Simulation summary

Formula  Symmetry  experiment  Functional  Conduction-band effective mass [m_0]
PdPoBr2  P2_1/m  -  r²SCAN+rVV10  0.54
zinc oxide (ZnO)  I4/m  ZnO (P63mc): electron mass = 0.28 m_e (density-of-states)  DFT-r2SCAN  0.28
ordered Cs0.25Rb0.25K0.5I  P2/m  -  r²SCAN+rVV10  0.35
Cs2CeFe2O6  R-3m  -  r²SCAN+U  26.00
ordered Rb0.5K0.5LiS  P4mm  -  DFT-r2SCAN  0.38
NaBaPS4  P2_1/m  -  r²SCAN+rVV10  0.85
VO2(B)  C2/m  -  DFT-HSE06  1.60
Tl2BaBe2F8  R-3m  -  r²SCAN+rVV10  1.00
LiYSe2  R-3m  -  DFT-r2SCAN  0.47
C16H16N2  Cc  -  r²SCAN+rVV10  2.10
Pb2CdO2BrCl  Cm  -  r²SCAN+rVV10  0.50
Lu3B5O12  Pmna  -  DFT-r2SCAN  1.10
C23H28N2O5  C2  -  r²SCAN+rVV10  1.80
Ba3CrO6  Cmc2_1  -  DFT-r2SCAN  19.00
NiPd(NH3)4(C2O4)2·4H2O  I222  -  r²SCAN+U+rVV10  14.00
boron monoselenide (BSe)  Fmm2  -  r²SCAN+rVV10  0.38
YZnB5O10  P2_1/c  -  DFT-r2SCAN  0.73
K3AgSn3Se8  P4/nbm  -  r²SCAN+rVV10  0.57
vacancy-ordered double perovskite rubidium hafnium chloride  -  -  r²SCAN+rVV10  2.00
ordered TlI0.6Br0.4  C2/m  -  r²SCAN+rVV10  0.33
NaGaTe2  I4/mcm  -  r²SCAN+rVV10  0.23
C13H11N3O5  P2_1  -  r²SCAN+rVV10  38.00
RbAu(IO3)4  C2  -  DFT-r2SCAN  6.20
C22H26N4O2S2  P-1  -  r²SCAN+rVV10  5.70